Simulation summary

Crystal, Symmetry, System, Method, Remark, Result, expt.
orthorhombic WMo2, "Fmmm, orthorhombic", "(010)-oriented surface, 11.2 Å film", PBE, -, workfunction 4.6 eV, -
hexagonal NbMoS2Se2, "P-6m2, hexagonal", "neutral Mo vacancy defect, 24-atom cell, from the pure elements", rev-vdW-DF2, -, ΔE_f 5.1 eV, -
Ta3AlC2, P63/mmc, -, PBE, -, density of states within about 0.4 eV of the Fermi energy 0.205 states/eV per atom, -
NiIn2, I4/mcm, "Au substituting for Ni, 1 in 8", PBEsol, -, density of states within about 0.4 eV of the Fermi energy 0.480 states/eV per atom, -
orthorhombic Mg2SnSe3, "Immm, orthorhombic", "Ga atom occupying a Sn lattice site, 1 in 5", SCAN, -, calculated largest eigenvalue gap in the neighborhood of the Fermi level 0.759 eV; calculated electronic gap between occupied and empty levels 0.000 eV, -
tetragonal ordered Zr0.5Ti0.5N, "P4/mmm, tetragonal", "(110)-oriented surface, 8.8 Å film", PBE, -, density of states within about 0.2 eV of the Fermi energy 0.467 states/eV per atom, -
trigonal Ti3CN2, "P-3m1, trigonal", -, MACE-MPA-0 (machine-learned potential), -, enthalpy of formation -1.5 eV atom⁻¹, -
trigonal Ga4Al2P3As3, "P3m1, trigonal", -, PBEsol, -, calculated largest eigenvalue gap in the neighborhood of the Fermi level 0.761 eV; calculated electronic gap between occupied and empty levels 0.761 eV, -
HfZrSnSe6, P3m1, "Bi substituting for Se (site 6 of 6), 1 in 24", PBE+D3(BJ), -, length of lattice vector a 3.755 Å; cell parameter along the c axis 18.35 Å; avg. dopant–NN distance (3 neighbors) 3.035 Å; relative change in mean atomic volume 0.497 %, -
ZrRuN2, R-3m, "(11-20) surface, 6.6 Å film", PBEsol, doubtful: it includes the strain energy of another functional's geometry, surface energy γ 3.0 J m⁻², -
rhombohedral Co3NiSi4, "R3, rhombohedral", "Cu atom occupying a Ni lattice site, 1 in 4", PBEsol, -, density of states within about 0.4 eV of the Fermi energy 0.359 states/eV per atom, -
rhombohedral Al2O3 (alumina), "R3m, rhombohedral", "(11-20)-oriented surface, 10.6 Å film", PBEsol, -, E_vac − E_CBM 3.5 eV, Al2O3 (amorphous): electron affinity = 3 eV
CoFe, Cmmm, "(100) surface, 5.6 Å film", PBEsol, -, surface energy γ 2.9 J m⁻², -
monoclinic ordered Ge0.25Si0.75, "Cm, monoclinic", "neutral Si vacancy defect (site 1 of 9), 36-atom cell, Ge-rich", AM05, doubtful: it includes the strain energy of another functional's geometry, ΔE_f 3.7 eV, -
CdCl2-type nickel iodide, -, "2D sheet, 1 layer", MACE-MPA-0 (machine-learned potential), not the ground state; doubtful: it includes the strain energy of another functional's geometry, enthalpy of formation -0.3 eV atom⁻¹, -
rhombohedral ordered Na0.5Li0.5Cl0.5Br0.5, "R3m, rhombohedral", "neutral Li vacancy defect, 28-atom cell", SCAN, -, net spin magnetization integrated over the cell 1 μB; maximum atom-resolved spin moment 0.135 μB, -
HfSiC2, P3m1, "(11-20) surface, 6.6 Å film", PBEsol, -, average nearest-neighbor distance 1.929 Å; film thickness (nucleus to nucleus) 5.239 Å; minimum interatomic distance 1.785 Å, -
rhombohedral CuCrSe2 (copper chromium diselenide), "R3m, rhombohedral", -, vdW-DF2, -, total magnetic moment per atom 0.8 μB/atom, -
BP, P63/mmc, "neutral B vacancy, 48-atom cell", LAK, -, net spin magnetization integrated over the cell 3 μB; maximum atom-resolved spin moment 0.402 μB, -
TaNb3O8, Cmmm, "(010) surface, 10.5 Å film", PBE, -, surface energy γ 0.9 J m⁻², -
tetragonal ordered Ge0.5Si0.5O2, "I41md, tetragonal", "(110)-oriented surface, 8.7 Å film", rigid-ion Morse (force field), -, surface energy γ 1.9 J m⁻², -
2H-silicon carbide, -, "(10-10)-oriented surface, 8.0 Å film, hydrogen-capped", WC, doubtful: it includes the strain energy of another functional's geometry, surface formation energy with respect to the bulk and H2 molecules 0.021 J m⁻², -
monoclinic K4AgAuP2, "C2/m, monoclinic", -, PBE+D3(BJ), -, compression modulus 31 GPa, -
monoclinic ordered Ga0.5Al0.5As0.5Sb0.5, "Cm, monoclinic", -, PET-OMat-S (machine-learned potential), without LO-TO splitting, top zone-centre optical mode 332 1/cm, -